First-principles data

formula	space group	theory	result
MgAl2Se4	I-4, No. 82	Hartree-Fock	elastic constant C33 61.53 GPa; elastic constant C44 35.12 GPa; Poisson's ratio (Hill average) 0.244; longitudinal speed of sound in a polycrystal 4.593 km/s; transverse speed of sound in a polycrystal 2.671 km/s; elastic Debye temperature 292.8 K
BaLu2Se3	P-3m1, No. 164	r2SCAN	elastic constant C33 95.68 GPa; elastic constant C44 56.01 GPa; Poisson's ratio (Hill average) 0.271; longitudinal speed of sound in a polycrystal 3.850 km/s; transverse speed of sound in a polycrystal 2.159 km/s; elastic Debye temperature 242.0 K
LaAuZnGa2	I-4m2	PBEsol	elastic constant C33 142.9 GPa; elastic constant C44 41.78 GPa; Poisson's ratio (Hill average) 0.315; longitudinal speed of sound in a polycrystal 3.996 km/s; transverse speed of sound in a polycrystal 2.076 km/s; elastic Debye temperature 256.5 K
NbTi2InB	P4/mmm, No. 123	PBEsol	elastic constant C33 324.9 GPa; elastic constant C44 58.08 GPa; Drude plasma energy (mean over directions) 2.848 eV; Drude plasma energy (in the basal plane) 2.731 eV; Drude plasma energy (along c) 3.069 eV; resistivity times mean free path, ρλ (mean over directions) 14.78 10⁻¹⁶ Ω m²
ScCuOSe	P4/nmm, No. 129	PBEsol	elastic constant C33 140.1 GPa; elastic constant C44 23.69 GPa; Poisson's ratio (Hill average) 0.325; longitudinal speed of sound in a polycrystal 5.146 km/s; transverse speed of sound in a polycrystal 2.621 km/s; elastic Debye temperature 359.5 K
SrMgAu2Si2	P-3m1, No. 164	PBEsol	elastic constant C33 87.64 GPa; elastic constant C44 33.83 GPa; Drude plasma energy (mean over directions) 4.649 eV; Drude plasma energy (in the basal plane) 4.867 eV; Drude plasma energy (along c) 4.181 eV; resistivity times mean free path, ρλ (mean over directions) 16.25 10⁻¹⁶ Ω m²
BaCuP	P-6m2, No. 187	r2SCAN	elastic constant C33 118.0 GPa; elastic constant C44 34.57 GPa; Poisson's ratio (Hill average) 0.233; longitudinal speed of sound in a polycrystal 4.615 km/s; transverse speed of sound in a polycrystal 2.724 km/s; elastic Debye temperature 315.0 K
WTiMoS6	P3m1, No. 156	rVV10	elastic constant C33 52.67 GPa; elastic constant C44 12.27 GPa; Poisson's ratio (Hill average) 0.260
CaLa2GeN	P4/mmm, No. 123	PBEsol	elastic constant C33 132.7 GPa; elastic constant C44 45.10 GPa; Poisson's ratio (Hill average) 0.240; longitudinal speed of sound in a polycrystal 4.881 km/s; transverse speed of sound in a polycrystal 2.856 km/s; elastic Debye temperature 329.1 K
Ba2YSbO6	R-3, No. 148	r2SCAN	elastic constant C33 244.5 GPa; elastic constant C44 94.12 GPa; Poisson's ratio (Hill average) 0.254; longitudinal speed of sound in a polycrystal 6.338 km/s; transverse speed of sound in a polycrystal 3.642 km/s; elastic Debye temperature 488.4 K
NaLiS	P42/mmc	PBEsol	elastic constant C33 65.58 GPa; elastic constant C44 7.35 GPa; Poisson's ratio (Hill average) 0.321; longitudinal speed of sound in a polycrystal 5.554 km/s; transverse speed of sound in a polycrystal 2.851 km/s; elastic Debye temperature 352.7 K
Ir2PtNiAl2	P4mm, No. 99	BEEF-vdW	elastic constant C33 270.8 GPa; elastic constant C44 121.5 GPa; Poisson's ratio (Hill average) 0.311; longitudinal speed of sound in a polycrystal 4.870 km/s; transverse speed of sound in a polycrystal 2.548 km/s; elastic Debye temperature 354.2 K
Mg3N2	P63/mmc, No. 194	PBEsol	elastic constant C33 213.4 GPa; elastic constant C44 84.47 GPa; Poisson's ratio (Hill average) 0.232; longitudinal speed of sound in a polycrystal 8.897 km/s; transverse speed of sound in a polycrystal 5.256 km/s; elastic Debye temperature 745.6 K
HfV3Si2C6	P3m1	PBEsol	elastic constant C33 331.8 GPa; elastic constant C44 23.37 GPa; Poisson's ratio (Hill average) 0.372; longitudinal speed of sound in a polycrystal 7.073 km/s; transverse speed of sound in a polycrystal 3.193 km/s; elastic Debye temperature 473.8 K
Cu5SbTe2	I4/mmm, No. 139	rVV10	elastic constant C33 53.88 GPa; elastic constant C44 17.85 GPa; Poisson's ratio (Hill average) 0.327
RbLi2Bi	R-3m	WC	elastic constant C33 20.85 GPa; elastic constant C44 5.03 GPa; Poisson's ratio (Hill average) 0.193; longitudinal speed of sound in a polycrystal 2.714 km/s; transverse speed of sound in a polycrystal 1.674 km/s; elastic Debye temperature 174.7 K
NbPtS2Se2	P-3m1, No. 164	rVV10	elastic constant C33 40.84 GPa; elastic constant C44 13.32 GPa; Poisson's ratio (Hill average) 0.272
Mg4ScAg	P4/mmm, No. 123	PBEsol	elastic constant C33 56.47 GPa; elastic constant C44 49.52 GPa; Drude plasma energy (mean over directions) 4.792 eV; Drude plasma energy (in the basal plane) 5.264 eV; Drude plasma energy (along c) 3.670 eV; resistivity times mean free path, ρλ (mean over directions) 12.45 10⁻¹⁶ Ω m²
ZrTiNi	P4/nmm	PBEsol	elastic constant C33 180.3 GPa; elastic constant C44 55.78 GPa; Poisson's ratio (Hill average) 0.347; longitudinal speed of sound in a polycrystal 5.431 km/s; transverse speed of sound in a polycrystal 2.626 km/s; elastic Debye temperature 348.7 K
PtPd2NiGe2	P-4m2, No. 115	PBEsol	elastic constant C33 331.3 GPa; elastic constant C44 33.32 GPa; Drude plasma energy (mean over directions) 2.898 eV; Drude plasma energy (in the basal plane) 3.047 eV; Drude plasma energy (along c) 2.574 eV; resistivity times mean free path, ρλ (mean over directions) 32.54 10⁻¹⁶ Ω m²
VW3CN3	P3m1, No. 156	PBEsol	elastic constant C33 790.8 GPa; elastic constant C44 170.7 GPa; Poisson's ratio (Hill average) 0.263; longitudinal speed of sound in a polycrystal 6.941 km/s; transverse speed of sound in a polycrystal 3.936 km/s; elastic Debye temperature 609.9 K
Cd2GeTe4	I-4, No. 82	PBEsol	elastic constant C33 38.40 GPa; elastic constant C44 18.85 GPa; Poisson's ratio (Hill average) 0.283; longitudinal speed of sound in a polycrystal 2.943 km/s; transverse speed of sound in a polycrystal 1.619 km/s; elastic Debye temperature 169.3 K
MoNb2W3	P4/mmm, No. 123	HISS	elastic constant C33 489.4 GPa; elastic constant C44 83.14 GPa; Poisson's ratio (Hill average) 0.334; longitudinal speed of sound in a polycrystal 5.477 km/s; transverse speed of sound in a polycrystal 2.737 km/s; elastic Debye temperature 361.0 K
Ni6Ga4AlSn	I4/mmm, No. 139	PBEsol	elastic constant C33 212.4 GPa; elastic constant C44 70.10 GPa; Poisson's ratio (Hill average) 0.376; longitudinal speed of sound in a polycrystal 5.143 km/s; transverse speed of sound in a polycrystal 2.292 km/s; elastic Debye temperature 332.7 K